Formula, Symmetry, System, Method, Remark, Result
beta-trisilicon tetranitride, -, B_{Si}–Si_{N} center, HSE06, B_Si–Si_N(-2) can rearrange into a lower defect; B_Si–Si_N can rearrange into a lower defect, "association energy (Fermi level at the conduction band minimum, positive if bound) 0.21 eV"
HfZrO4, Pc, "Sr on Hf's site next to Ta on Hf's site, an ordered alloy", PBE0, Sr_Hf–Ta_Hf(-6) can rearrange into a lower defect; some electrons of Sr_Hf–Ta_Hf(-6) may be the host's own; Sr_Hf–Ta_Hf(-6) may not be converged; some electrons of Ta_Hf(-4) may be the host's own, "association energy (Sr_{Hf}²⁻ + Ta_{Hf}⁴⁻ → (Sr_{Hf}-Ta_{Hf})⁶⁻, positive if bound) -0.72 eV"
2H-aluminium nitride, -, Ge_{Al}–V_{N} center, PBE0, -, "association energy (Ge_{Al}¹⁺ + V_{N}²⁺ → (Ge_{Al}-V_{N})³⁺, positive if bound) -0.92 eV; association energy (Ge_{Al}¹⁺ + V_{N}¹⁺ → (Ge_{Al}-V_{N})²⁺, positive if bound) -0.01 eV; association energy (Ge_{Al}¹⁺ + V_{N}⁰ → (Ge_{Al}-V_{N})¹⁺, positive if bound) 1.23 eV; association energy (Ge_{Al}¹⁺ + V_{N}¹⁻ → (Ge_{Al}-V_{N})⁰, positive if bound) 2.61 eV; association energy (Ge_{Al}¹⁻ + V_{N}¹⁻ → (Ge_{Al}-V_{N})²⁻, positive if bound) 2.70 eV"
zinc-blende gallium(III) arsenide, #216, As_{Ga}–S_{As} center, HSE06, -, "association energy (As_{Ga}⁰ + S_{As}¹⁺ → (As_{Ga}-S_{As})¹⁺, positive if bound) 0.93 eV"
baddeleyite-type hafnium dioxide, -, Lu_{Hf}–Si_{Hf} center, PBE0, some electrons of Lu_Hf–Si_Hf(-3) may be the host's own; some electrons of Si_Hf(-2) may be the host's own, "association energy (Lu_{Hf}¹⁻ + Si_{Hf}²⁻ → (Lu_{Hf}-Si_{Hf})³⁻, positive if bound) -0.17 eV"
4H-carborundum, -, V_{Si}–O_{i} center, HSE06, v_Si–O_i(-2) can rearrange into a lower defect; v_Si–O_i can rearrange into a lower defect; v_Si(-4) may not be converged; v_Si can rearrange into a lower defect, "association energy (Fermi level at the conduction band minimum, positive if bound) 0.63 eV"
monoclinic zirconium oxide, -, V_{O}–V_{Zr} center, HSE06, the host may rearrange around v_O–v_Zr(+1); the host may rearrange around v_Zr(-1); v_Zr can rearrange into a lower defect, "association energy (V_{O}²⁺ + V_{Zr}¹⁻ → (V_{O}-V_{Zr})¹⁺, positive if bound) 1.84 eV"
sinoite (disilicon dinitride oxide), -, V_{O}–V_{Si} center, r2SCAN, v_O–v_Si(-4) may not be converged; v_Si(-4) may not be converged; v_Si can rearrange into a lower defect, "association energy (V_{O}⁰ + V_{Si}⁴⁻ → (V_{O}-V_{Si})⁴⁻, positive if bound) 1.38 eV"